DFT results

compound & space group & system & theory & remark & specific surface energy [J/m^2] \\
\hline
Tb4GeSi3 & Pmm2 & (110) surface & r²SCAN & - & 1.17 \\
orthorhombic Y3AlSe6 (yttrium aluminum selenide) & Cmc21 & (110) facet & r2SCAN+rVV10 & - & 0.66 \\
L12 Ir3Sc(211) surface & - & - & r²SCAN & - & 2.52 \\
hexagonal Zr5Al3C (zirconium aluminum carbide) & P63/mcm & (21-30) facet & r²SCAN & - & 1.86 \\
orthorhombic intermetallic Sr3Ga8(013) surface & Immm & - & r²SCAN & - & 0.78 \\
trigonal AgScSe2 (silver scandium selenide) & P3m1 & (01-12) facet & r²SCAN & - & 0.38 \\
skutterudite Ge3Ir2S3(10-14) surface & - & - & r2SCAN+rVV10 & - & 1.56 \\
tetragonal Si3W5(101) surface & - & - & r²SCAN & - & 2.32 \\
rocksalt HgPo(331) surface & - & - & r²SCAN & - & 0.22 \\
Bi2S3 & R-3m & (0001) surface & r2SCAN+D4 & - & 0.12 \\
α-As2BaZn2(012) surface & - & - & r²SCAN & - & 0.67 \\
tetragonal intermetallic Ta3Ga2(211) surface & P4/mbm & - & r²SCAN & - & 2.42 \\
CaRh3Ge7 & R-3c & (21-31) surface & r2SCAN+rVV10 & - & 1.43 \\
orthorhombic CaLaGa3S7 (calcium lanthanum gallium sulfide) & Cmm2 & (201) facet & r2SCAN+rVV10 & may be polar & 0.68 \\
tetragonal intermetallic FeCo4(210) surface & I4/m & - & r²SCAN & - & 2.66 \\
cubic AcGaO3 (actinium gallium oxide) & Pm-3m & (110) facet & r²SCAN & may be polar & 3.57 \\
cubic intermetallic Fe7Ir(100) surface & Im-3m & - & r²SCAN & - & 2.60 \\
hexagonal NbCrGe (niobium chromium germanide) & P-62m & (20-21) facet & r2SCAN+rVV10 & - & 2.21 \\
trigonal intermetallic VFe4Co(10-13) surface & P3m1 & - & r²SCAN & - & 2.80 \\
monoclinic Ag2HgSSnTe3(010) surface & Cm & - & r2SCAN+rVV10 & - & 0.42 \\
Mo5Cr11 & Pm & (021) surface & r2SCAN+rVV10 & - & 3.16 \\
rhombohedral Mn2FeCr3O8 (manganese iron chromium oxide) & R-3m & (01-15) facet & r2SCAN+U & may be polar & 1.69 \\
Sc6ZnTe2 & P-62m & (10-10) surface & r²SCAN & - & 0.93 \\
hexagonal intermetallic Lu3Al(10-13) surface & P63/mmc & - & r²SCAN & - & 1.27 \\